DFT results

AlYO3 (space group P3m1) ((0001) in-plane biaxial strain of -1%) was studied in HSE06, where its calculated smallest direct gap equals 4.789 eV.
AuBS2 (space group P2_1) was studied in evGW0@PBEsol, where its calculated smallest direct gap equals 1.523 eV.
InAlPAs (space group R3m) (+1% biaxial strain in the (0001) plane) was studied in HSE06, where its calculated smallest direct gap equals 1.969 eV.
Within AM05, ordered Mg0.5Cd0.5GeAs2 (space group I-4) is found to have a calculated smallest direct gap of 0.253 eV.